Calculations on the point defect Mg_i in wurtzite AlN (neutral charge state) with PBEsol yield a minimum magnesium–aluminum separation r_min of 2.30 Å, a spring constant for stretching between magnesium and the closest aluminum atom of 10.1 eV/Å², a magnesium–aluminum separation for the 2nd through 5th closest neighboring aluminum atoms of 2.48 Å and a bond-stretching force constant between magnesium and each of its 2nd to 5th closest aluminum atoms of 6.6 eV/Å².